DFT results

strontium mercury chloride (SrHgCl3) (space group R3c) / PET-MAD-S 1.6 (machine-learned potential) (remark: without LO-TO splitting) / highest zone-center phonon: 223 cm-1